DFT results

scheelite-type CaZnF<sub>4</sub>(001) slab, 8.4-Å-thick slab by GGA-PBE → mean distance to the nearest neighbour 2.005 Å, distance between the film's outermost nuclei 7.517 Å, shortest distance between two atoms 1.923 Å
Sn<sub>3</sub>S<sub>2</sub>Se<sub>4</sub> (C2/m), 2D form, 1-layer-thick film by r²SCAN+D3(BJ) → mean distance to the nearest neighbour 2.634 Å, height between the outermost atoms 3.184 Å, lattice constant a 6.519 Å, lattice constant b 11.29 Å
TaSiC2 (P63mc), (10-10) surface, 5.5 Å film by GGA-PBEsol → mean distance to the nearest neighbour 1.915 Å, distance between the film's outermost nuclei 3.921 Å, shortest distance between two atoms 1.834 Å
In3Ga3Sb2As4 (Cm), (010) surface, 19.2 Å film by r²SCAN → mean distance to the nearest neighbour 2.542 Å, distance between the film's outermost nuclei 17.94 Å, shortest distance between two atoms 2.446 Å
Cd2AsCl (R3m), (11-20) surface, 4.4 Å film by GGA-PBEsol → mean distance to the nearest neighbour 2.527 Å, distance between the film's outermost nuclei 3.320 Å, shortest distance between two atoms 2.509 Å
PbSnS<sub>2</sub>(110) slab (Pmc2<sub>1</sub>), 8.9-Å-thick slab by GGA-PBE → mean distance to the nearest neighbour 2.646 Å, distance between the film's outermost nuclei 7.930 Å, shortest distance between two atoms 2.528 Å
CuPt-type InGaP<sub>2</sub>(11-20) slab, 6.0-Å-thick slab by r²SCAN → mean distance to the nearest neighbour 2.385 Å, distance between the film's outermost nuclei 4.606 Å, shortest distance between two atoms 2.317 Å
rock-salt TiN(001) slab (Fm-3m), 10.6-Å-thick slab by GGA-PBE → mean distance to the nearest neighbour 2.080 Å, distance between the film's outermost nuclei 8.627 Å, shortest distance between two atoms 2.009 Å
Ir<sub>2</sub>Cu(101) slab (I4/mcm), 5.3-Å-thick slab by GGA-PBEsol → mean distance to the nearest neighbour 2.445 Å, distance between the film's outermost nuclei 4.500 Å, shortest distance between two atoms 2.348 Å
ScTaGe<sub>4</sub>(110) slab (F222), 4.5-Å-thick slab by GGA-PBE → mean distance to the nearest neighbour 2.578 Å, distance between the film's outermost nuclei 3.288 Å, shortest distance between two atoms 2.547 Å
GeSi<sub>2</sub>C<sub>2</sub>Sn(010) slab (Cm), 3.4-Å-thick slab by GGA-PBEsol → mean distance to the nearest neighbour 1.927 Å, distance between the film's outermost nuclei 3.685 Å, shortest distance between two atoms 1.769 Å
CoNi2Al3 (P21/m), (010) surface, 4.0 Å film by GGA-PBEsol → mean distance to the nearest neighbour 2.450 Å, distance between the film's outermost nuclei 2.265 Å, shortest distance between two atoms 2.433 Å
TiCrO<sub>4</sub>(100) slab (Pmn2<sub>1</sub>), 7.3-Å-thick slab by GGA-PBEsol → mean distance to the nearest neighbour 1.779 Å, distance between the film's outermost nuclei 8.123 Å, shortest distance between two atoms 1.573 Å
RuPt<sub>4</sub>(110) slab (I4/mmm), 5.9-Å-thick slab by GGA-PBE → mean distance to the nearest neighbour 2.697 Å, distance between the film's outermost nuclei 3.854 Å, shortest distance between two atoms 2.638 Å
TaNbC2 (P-6m2), (11-20) surface, 5.5 Å film by DFT-LDA → mean distance to the nearest neighbour 2.059 Å, distance between the film's outermost nuclei 4.076 Å, shortest distance between two atoms 2.015 Å
Mg3Au, (0001) film, about 13 Å thick, with In for the outermost Mg by GGA-PBE → mean distance to the nearest neighbour 2.798 Å, height between the outermost atoms 11.87 Å, distance from a replaced site to the nearest atom of the rest of the film 3.097 Å